According to PBEsol+DMFT, ScTi2Cr3 (space group #123) (+2.4% biaxial strain in the (001) plane) has a largest lasting moment of a d shell in the paramagnet of 2.799 μB and a largest instantaneous moment of a d shell of 3.218 μB.
According to PBEsol+DMFT, V6O (space group #162) (on the lattice of Fe6O) has a largest lasting moment of a d shell in the paramagnet of 0.273 μB, a largest instantaneous moment of a d shell of 1.899 μB and a mass enhancement of the quasiparticles of 1.363.
According to PBEsol+DMFT, ReMoSe4 (space group #65) has a largest lasting moment of a d shell in the paramagnet of 0.240 μB, a largest instantaneous moment of a d shell of 1.820 μB and a mass enhancement of the quasiparticles of 1.088.
At the PBEsol+DMFT level, H4MnAs3NS6 (space group #146) (+1.5% biaxial strain in the (0001) plane) shows a largest lasting moment of a d shell in the paramagnet of 4.816 μB and a largest instantaneous moment of a d shell of 4.835 μB.
According to PBEsol+DMFT, PtNi6Au (space group #123) (-2.25% biaxial strain in the (001) plane) has a largest lasting moment of a d shell in the paramagnet of 0.347 μB, a largest instantaneous moment of a d shell of 1.046 μB and a mass enhancement of the quasiparticles of 2.157.
At the PBEsol+DMFT level, YCuO3 (space group Pm-3m) shows a largest lasting moment of a d shell in the paramagnet of 0.091 μB, a largest instantaneous moment of a d shell of 0.952 μB and a mass enhancement of the quasiparticles of 1.292.
At the PBEsol+DMFT level, Mo2Al3 (space group #139) shows a largest lasting moment of a d shell in the paramagnet of 0.102 μB, a largest instantaneous moment of a d shell of 1.741 μB and a mass enhancement of the quasiparticles of 1.101.
At the PBEsol+DMFT level, MnPd5Si (space group P4/mmm) (+3.6% biaxial strain in the (001) plane) shows a largest lasting moment of a d shell in the paramagnet of 4.165 μB and a largest instantaneous moment of a d shell of 4.239 μB.
At the PBEsol+DMFT level, NbSnS2Se2 (space group P-3m1) shows a largest lasting moment of a d shell in the paramagnet of 0.203 μB, a largest instantaneous moment of a d shell of 1.714 μB and a mass enhancement of the quasiparticles of 1.156.
According to PBEsol+DMFT, TiRu4NiAl2 (space group #166) has a largest lasting moment of a d shell in the paramagnet of 0.132 μB, a largest instantaneous moment of a d shell of 1.518 μB and a mass enhancement of the quasiparticles of 1.269.
At the PBEsol+DMFT level, Co2S (space group #63) shows a largest lasting moment of a d shell in the paramagnet of 0.323 μB, a largest instantaneous moment of a d shell of 1.503 μB and a mass enhancement of the quasiparticles of 1.645.
According to PBEsol+DMFT, Ta5TiGa2C2 (space group #38) has a largest lasting moment of a d shell in the paramagnet of 0.093 μB, a largest instantaneous moment of a d shell of 1.563 μB and a mass enhancement of the quasiparticles of 1.029.
According to PBEsol+DMFT, Heusler LuNi2Sn (space group Fm-3m) has a largest lasting moment of a d shell in the paramagnet of 0.089 μB, a largest instantaneous moment of a d shell of 0.971 μB and a mass enhancement of the quasiparticles of 1.306.
At the PBEsol+DMFT level, TaNi2P2 (space group #164) shows a largest lasting moment of a d shell in the paramagnet of 0.053 μB, a largest instantaneous moment of a d shell of 0.980 μB and a mass enhancement of the quasiparticles of 1.157.
According to PBEsol+DMFT, Fe2CoMn3 (space group #10) has a largest lasting moment of a d shell in the paramagnet of 0.873 μB, a largest instantaneous moment of a d shell of 2.212 μB and a mass enhancement of the quasiparticles of 1.871.
At the PBEsol+DMFT level, TiPtTe4 (space group P2/m) shows a largest lasting moment of a d shell in the paramagnet of 0.280 μB, a largest instantaneous moment of a d shell of 1.549 μB and a mass enhancement of the quasiparticles of 1.210.